Computed values

With PET-OMAD-S+D3(BJ) (machine-learned potential), we obtain for MoWS2Se2 (No. 187) a G_Hill of 50.99 GPa, a Hill-averaged Young's modulus of 125.8 GPa, an elastic modulus C11 of 226.1 GPa, an elastic modulus C12 of 62.70 GPa, an elastic modulus C13 of 23.47 GPa and an elastic modulus C33 of 102.6 GPa.
With PBE+rVV10L, we obtain for Li6CTe (No. 187) a DOS near E_F (about ±0.2 eV) of 0.106 states/eV per atom.
With DFT (LDA), we obtain for LaYTe3 (P3m1) a volume per atom of 33.2 Å^3/atom.
Calculations on Fe3PdIr3 (No. 146) with PET-OMat-S (machine-learned potential) yield a heat of formation of 0.00 eV atom⁻¹.
Calculations on InTl2LiF6 (No. 225) with DFT-PBE (remark: without LO-TO splitting) yield a maximum zone-center phonon frequency (no LO-TO splitting) of 451 cm⁻¹.
Calculations on MoTiN2 (No. 187) with revPBE yield a DOS near E_F (about ±0.2 eV) of 0.598 states/eV per atom and an avg. Fermi velocity v_F of 2.499 10⁵ m/s.
Calculations on AlInCu2O4 (No. 187) (+1% uniaxial strain along [0001]) with PET-OMat-S (machine-learned potential) yield a volume per atom of 12.2 Å^3/atom.
With TPSS, we obtain for Cr2ZrHf2N5 (No. 160) (+0.5% biaxial strain in the (0001) plane) a magnetic moment per atom of 0.48 Bohr magnetons per atom.
Calculations on Sn2Mg3O5 (No. 139) with DFT-PBE yield a harmonic average of the effective mass of holes over crystal directions of 0.838 m_0, an elastic modulus C11 of 171.0 GPa, an elastic modulus C12 of -15.10 GPa, an elastic modulus C13 of 11.95 GPa and an elastic modulus C33 of 17.46 GPa.
Calculations on PbIn3 (No. 65) with DFT-PBEsol (remark: without LO-TO splitting) yield a maximum zone-center phonon frequency (no LO-TO splitting) of 107 cm⁻¹.
With DFT (r2SCAN), we obtain for Ti2PbBaO6 (No. 25) (-1.5% biaxial strain in the (100) plane) (remark: doubtful: it relaxed to a cell whose proportions differ from the given one's by over 8%) a volume per atom of 12.7 Å^3/atom.
Calculations on SnGeO4 (No. 65) (+3% biaxial strain in the (010) plane) with DFT-PBE yield a distance from oxygen to the furthest atom in its first coordination sphere of 2.109 angstrom and a lattice strain perpendicular to the (010) planes of -0.611 %.